First-principles data

Compound, Case, Theory, Remark, log10 of the ZPE-corrected reverse rate constant in s⁻¹ at 125 °C, log10 of the ZPE-corrected reverse rate constant in s⁻¹ at 400 °C
an O vacancy near the interface of amorphous Al2O3 on amorphous In3GaZn2O8, "1.3 Å into the amorphous Al2O3 from interface 1, total charge +2, reaction: H in the O vacancy + H on a nearby anion → the vacancy + H2", HISS + transition-state theory with a kT/h prefactor, one path at one site in one model; an end point may not be fully relaxed; may include a change elsewhere in the stack; not checked against measurements, 7.5, 10.0
Ga dangling bond with two As and one O back-bond near the Al2O3/Ga-terminated GaAs(001) interface, "0.5 Å into the GaAs from interface 2, the lower cation-terminated (001) face of GaAs against Al2O3, total charge 0, reaction: Ga• + H2O → Ga-OH + H", HISS + transition-state theory with a kT/h prefactor, "one path at one site in one model; the released atom ends up bonded, not free; the products have a lower arrangement; not checked against measurements", 4.2, 8.0
a regular Al-O bond near the interface of amorphous Al2O3 on β-Ga2O3(-201), "1.7 Å into the amorphous Al2O3 from interface 1, total charge 0, reaction: among the atoms of Al-O + H2, a step that breaks Al-O and forms Al-H", r2SCAN+rVV10 + transition-state theory with a kT/h prefactor, one path at one site in one model; a more direct path may be much lower; an end point may not be fully relaxed; not checked against measurements, 9.3, 11.0
"silicon dangling bond with two Si neighbors and one O neighbor, near the interface between Si(001) and HfSiO4", "0.6 Å into the Si from interface 2, the lower (001) face of Si against HfSiO4, total charge 0, reaction: Si• + HF → Si-F + H", LC-ωPBE + transition-state theory with a kT/h prefactor, "one path at one site in one model; the released atom ends up bonded, not free; an end point may not be fully relaxed; more than one step, with one saddle converged; not checked against measurements", -14.9, -3.3
a regular Si-O bond near the interface of SiO2 on Si0.5Ge0.5(001) strained to Si, "0.6 Å into the Si0.5Ge0.5 from interface 1, total charge 0, reaction: Si-O + H2 → Si-H + H-O", r2SCAN+rVV10 + transition-state theory with a kT/h prefactor, one path at one site in one model; not checked against measurements, 6.3, 9.2
vacant O site near the boundary between non-crystalline HfO2 and non-crystalline In2O3, "0.6 Å into the amorphous In2O3 from interface 1, total charge +2, reaction: H in the O vacancy + H on a nearby anion → the vacancy + H2", r2SCAN + transition-state theory with a kT/h prefactor, one path at one site in one model; not checked against measurements, 10.6, 11.8
•Si≡O_3 centre near the polar-face 4H-SiC/SiO2 interface, "4.6 Å into the amorphous SiO2 from interface 1, the Si face, (0001), of 4H-SiC against SiO2, total charge 0, reaction: Si-Cl + H2O → Si-OH + HCl", RPBE + transition-state theory with a kT/h prefactor, one path at one site in one model; an end point may not be fully relaxed; a higher saddle may be missing; the path dips below its end; the products have a lower arrangement; not checked against measurements, -1.2, 4.8
ordinary Al–O bond in the vicinity of the interface of amorphous Al2O3 on amorphous InGaZn4O7, "0.9 Å into the amorphous Al2O3 from interface 1, total charge 0, reaction: Al-O + H2 → Al-H + H-O", HSE06 + transition-state theory with a kT/h prefactor, one path at one site in one model; not checked against measurements, 8.2, 10.4
"N dangling bond bonded to two Si, close to the interface of Si2N2O on (001) Si", "4.6 Å into the amorphous Si2N2O from interface 1, total charge 0, reaction: N• + H2 → N-H + H", r2SCAN+rVV10 + transition-state theory with a kT/h prefactor, one path at one site in one model; not checked against measurements, 8.2, 10.4
vacant O site near the boundary between non-crystalline Al2O3 and non-crystalline InGa3Zn2O8, "1.7 Å into the amorphous InGa3Zn2O8 from interface 2, total charge +2, reaction: H in the O vacancy + H on a nearby anion → the vacancy + H2", HSE06 + transition-state theory with a kT/h prefactor, one path at one site in one model; an end point may not be fully relaxed; may include a change elsewhere in the stack; not checked against measurements, 1.4, 6.4
"near-interface oxygen vacancy in a-SiO2/a-InGaZnO4, structural model 2", "0.5 Å into the amorphous SiO2 from interface 2, total charge +1, reaction: H in the O vacancy → the vacancy + H on a nearby anion", HISS + transition-state theory with a kT/h prefactor, one path at one site in one model; the products have a lower arrangement; the end differs between HSE06 and r2SCAN; not checked against measurements, 3.0, 7.3
an N vacancy near the interface of Si3N4 on the polar faces of GaN, "6.0 Å into the GaN from interface 2, the N face, (000-1), of GaN against Si3N4, total charge +2, reaction: H in the N vacancy → the vacancy + H on a nearby anion", HISS + transition-state theory with a kT/h prefactor, one path at one site in one model; the products have a lower arrangement; not checked against measurements, -2.6, 4.0
Si dangling bond back-bonded to two N and one O near the Si4O5N2/Si(001) interface, "4.1 Å into the amorphous Si4O5N2 from interface 1, total charge 0, reaction: Si-H + H2O → Si-OH + H2", RPBE + transition-state theory with a kT/h prefactor, "one path at one site in one model; an end point may not be fully relaxed; more than one step, with one saddle converged; no saddle lies above both ends; not checked against measurements", -16.2, -4.1
"silicon dangling bond with two Si neighbors and one O neighbor, near the interface between Si(001) and SiO2", "1.2 Å into the Si from interface 1, total charge 0, reaction: Si-H + HF → Si-F + H2", r2SCAN+rVV10 + transition-state theory with a kT/h prefactor, one path at one site in one model; not checked against measurements, -17.6, -4.9
"a Si dangling bond (backed by one Ge, one O and one Si) near the interface of HfO2/SiO2 on Si0.75Ge0.25(001) strained to Si", "0.6 Å into the Si0.75Ge0.25 from interface 1, the upper (001) face of Si0.75Ge0.25 against SiO2, total charge 0, reaction: Si• + NH3 → Si-NH2 + H", LC-ωPBE + transition-state theory with a kT/h prefactor, "one path at one site in one model; the bonds that change differ from those named; the released atom ends up bonded, not free; the products have a lower arrangement; not checked against measurements", 8.6, 10.6
vacant O site near the boundary between non-crystalline HfO2 and non-crystalline In3GaZn2O8, "0.8 Å into the amorphous HfO2 from interface 1, total charge +2, reaction: H in the O vacancy + H on a nearby anion → the vacancy + H2", HSE06 + transition-state theory with a kT/h prefactor, one path at one site in one model; may include a change elsewhere in the stack; not checked against measurements, 0.5, 5.8
"an As dangling bond (backed by one As, one Ga and one In) near the interface of Al2O3 on As-terminated In0.5Ga0.5As(001)", "1.4 Å into the In0.5Ga0.5As from interface 2, the lower As-terminated (001) face of In0.5Ga0.5As against Al2O3, total charge 0, reaction: among the atoms of As• + HF, a step that breaks As-H and forms As-H", r2SCAN + transition-state theory with a kT/h prefactor, "one path at one site in one model; a more direct path may be much lower; more than one step, with one saddle converged; the products have a lower arrangement; not checked against measurements", -12.0, -1.6
vacant O site near the boundary between non-crystalline HfO2 and non-crystalline Al2O3, "0.9 Å into the amorphous HfO2 from interface 1, total charge +2, reaction: H in the O vacancy + H on a nearby anion → the vacancy + H2", r2SCAN + transition-state theory with a kT/h prefactor, one path at one site in one model; may include a change elsewhere in the stack; the products have a lower arrangement; not checked against measurements, 7.7, 10.1
a Ga dangling bond (backed by three N) near the interface of Al2O3 on Al0.25Ga0.75N(0001), "0.9 Å into the Al0.25Ga0.75N from interface 1, the Ga face, (0001), of Al0.25Ga0.75N against Al2O3, total charge 0, reaction: Ga-H + H2O → Ga-OH + H2", r2SCAN + transition-state theory with a kT/h prefactor, one path at one site in one model; the products have a lower arrangement; not checked against measurements, 3.5, 7.6
a Si dangling bond (backed by two Si and one Ge) near the interface of HfO2/SiO2 on Si0.5Ge0.5(001) strained to Si, "0.6 Å into the Si0.5Ge0.5 from interface 4, the lower (001) face of Si0.5Ge0.5 against SiO2, total charge 0, reaction: Si• + H2 → Si-H + H", r2SCAN + transition-state theory with a kT/h prefactor, "one path at one site in one model; the released atom ends up bonded, not free; the products have a lower arrangement; the same calculation in HSE06 missed its lab check", 5.1, 8.5
vacant O site near the interface of SiO2 on the (001) surface of Si0.75Ge0.25 strained to Si, "2.0 Å into the amorphous SiO2 from interface 1, total charge 0, reaction: Si-Si + H2 → Si-H + H-Si", r2SCAN+rVV10 + transition-state theory with a kT/h prefactor, one path at one site in one model; may include a change elsewhere in the stack; not checked against measurements, -15.1, -3.4
an In dangling bond (backed by two P and one O) near the interface of Al2O3 on In-terminated InP(001), "0.4 Å into the InP from interface 2, the lower cation-terminated (001) face of InP against Al2O3, total charge 0, reaction: In• + H2O → In-OH + H", LC-ωPBE + transition-state theory with a kT/h prefactor, "one path at one site in one model; the released atom ends up bonded, not free; the products have a lower arrangement; not checked against measurements", 7.1, 9.7
a Si dangling bond (backed by two Si and one O) near the interface of Al2O3 on Si(001), "0.6 Å into the Si from interface 2, the lower (001) face of Si against Al2O3, total charge +1, reaction: Si-H → bare Si + H in a nearby bond", HISS + transition-state theory with a kT/h prefactor, one path at one site in one model; the same calculation in HSE06 missed its lab check, 4.4, 8.1
vacant O site near the boundary between non-crystalline ZrO2 and non-crystalline SiO2, "0.3 Å into the amorphous ZrO2 from interface 1, total charge 0, reaction: the O vacancy + H2 → 2 H on its cations", r2SCAN+rVV10 + transition-state theory with a kT/h prefactor, one path at one site in one model; the H2 is bound to the site; may include a change elsewhere in the stack; not checked against measurements, -2.5, 4.0